When interstitial Rh in beta-Si3N4 in P63/m (charge +1, spin 1, about S6 symmetry) is calculated with PBEsol on HSE06 geometries, the net spin on all the N atoms is 0.49 electrons, the net spin on all the Rh atoms is 1.49 electrons and the net spin on all the Si atoms is 0.01 electrons.